initially bare Si(111), with adatoms and rest atoms (2×2), after adsorbing 15.6 H per nm², removal of one surface atom as SiH2(g), 1.53 nm² cell / r2SCAN+rVV10 (remark: not checked against measurements; a rebuilt layer, which a real surface needn't reach; an upper bound) / energy of removal at the most favourable site found, using surface ligands where any are needed 2.91 eV
initially bare Cu(111), after adsorbing 4.6 Cl per nm², removal of one surface atom as CuCl(g), 0.66 nm² cell / r2SCAN+rVV10 (remark: not checked against measurements; an upper bound) / energy of removal at the most favourable site found, using surface ligands where any are needed 4.59 eV
initially clean m-HfO2(-111) with an adsorbed HBr density of 6.9 × 10¹⁴ cm⁻², removal of one surface atom as H2O(g), A = 1.31 nm² per surface cell / rev-vdW-DF2//r2SCAN+rVV10 (remark: not checked against measurements; a rebuilt layer, which a real surface needn't reach; an upper bound) / energy of removal at the most favourable site found, using surface ligands where any are needed 1.02 eV
initially unpassivated InP(110) with hydrogen adsorbed to an areal density of 16.3 atoms/nm², removal of one surface atom as PH3(g), A = 1.47 nm² per surface cell / RPBE//r2SCAN+rVV10 (remark: not checked against measurements; a rebuilt layer, which a real surface needn't reach; an upper bound) / energy of removal at the most favourable site found, using surface ligands where any are needed 0.50 eV
molybdenum (110) surface, bare before adsorption, with 7.2 × 10¹⁴ F atoms/cm² adsorbed, removal of one surface atom as MoF4(g), A = 0.84 nm² per surface cell / RPBE//r2SCAN+rVV10 (remark: not checked against measurements; an upper bound) / energy of removal at the most favourable site found, using surface ligands where any are needed 5.37 eV
initially bare a-InGaZnO4 with 12.0 HCl adsorbed per nm², removal of one surface atom as H2O(g), A = 1.16 nm² per surface cell / HSE06//r2SCAN+rVV10 (remark: not checked against measurements; a rebuilt layer, which a real surface needn't reach; an upper bound; one patch of a glass that a learned potential made) / energy of removal at the most favourable site found, using surface ligands where any are needed 1.16 eV
rearranged form of hydroxylated hexagonal La2O3(0001), with OH, after adsorbing 6.7 HF per nm², removal of one surface atom as LaF3(g), 1.20 nm² cell / HSE06//r2SCAN+rVV10 (remark: not checked against measurements; a rebuilt layer, which a real surface needn't reach; an upper bound) / energy of removal at the most favourable site found, using surface ligands where any are needed 4.67 eV
HF-dosed SiO2 (0001) surface (α-quartz, initially 9.7 geminal Si-OH per nm²) after adsorption of 4.2 HF per nm², removal of one surface atom as H2O(g), A = 1.44 nm² per surface cell / rev-vdW-DF2//r2SCAN+rVV10 (remark: not checked against measurements; a rebuilt layer, which a real surface needn't reach; an upper bound) / energy of removal at the most favourable site found, using surface ligands where any are needed 0.57 eV
initially bare TiN(100) after substitution of 11.2 N per nm², each by 2 O, removal of one surface atom as Ti(g), A = 0.71 nm² per surface cell / rev-vdW-DF2//r2SCAN+rVV10 (remark: not checked against measurements; a rebuilt layer, which a real surface needn't reach; an upper bound) / energy of removal at the most favourable site found, using surface ligands where any are needed 8.49 eV
initially clean m-ZrO2(-111) with an adsorbed HF density of 10.5 × 10¹⁴ cm⁻², removal of one surface atom as H2O(g), A = 1.33 nm² per surface cell / rev-vdW-DF2//r2SCAN+rVV10 (remark: not checked against measurements; a rebuilt layer, which a real surface needn't reach; an upper bound) / energy of removal at the most favourable site found, using surface ligands where any are needed 0.93 eV
Si0.5Ge0.5(100)-(2×1), with one H on each dimer atom, after adsorbing 0.8 O per nm², removal of one surface atom as SiO(g), 1.23 nm² cell / HSE06//r2SCAN+rVV10 (remark: not checked against measurements; a rebuilt layer, which a real surface needn't reach; an upper bound; one random arrangement of the alloy) / energy of removal at the most favourable site found, using surface ligands where any are needed 4.65 eV
OH-terminated amorphous Al2O3 (restructured, HF uptake of 1.8 molecules nm⁻²), removal of one surface atom as H2O(g), A = 1.11 nm² per surface cell / RPBE//r2SCAN+rVV10 (remark: not checked against measurements; a rebuilt layer, which a real surface needn't reach; an upper bound; one patch of a glass that a learned potential made) / energy of removal at the most favourable site found, using surface ligands where any are needed 0.27 eV
rearranged NH2/NH-terminated amorphous Si3N4 after adsorption of 6.9 HF/nm², removal of one surface atom as SiF4(g), A = 1.16 nm² per surface cell / r2SCAN+rVV10 (remark: not checked against measurements; a rebuilt layer, which a real surface needn't reach; an upper bound; one patch of a glass that a learned potential made) / energy of removal at the most favourable site found, using surface ligands where any are needed 4.46 eV
initially bare wurtzite ZnO(10-10), after adsorbing 1.5 HCl per nm², removal of one surface atom as H2O(g), 1.34 nm² cell / rev-vdW-DF2//r2SCAN+rVV10 (remark: not checked against measurements; an upper bound) / energy of removal at the most favourable site found, using surface ligands where any are needed 1.99 eV
4H-SiC(0001), with one H on each top Si atom, after adsorbing 6.1 HCl per nm², removal of one surface atom as SiHCl2(g), A = 0.98 nm² per surface cell / rev-vdW-DF2//r2SCAN+rVV10 (remark: not checked against measurements; a rebuilt layer, which a real surface needn't reach; an upper bound; on the hexagonally stacked one of this polytype's two terraces) / energy of removal at the most favourable site found, using surface ligands where any are needed 2.61 eV
aluminum (111) surface, bare before adsorption, with 1.2 × 10¹⁴ I atoms/cm² adsorbed, removal of one surface atom as AlI(g), A = 0.83 nm² per surface cell / r2SCAN+rVV10 (remark: not checked against measurements; an upper bound) / energy of removal at the most favourable site found, using surface ligands where any are needed 2.93 eV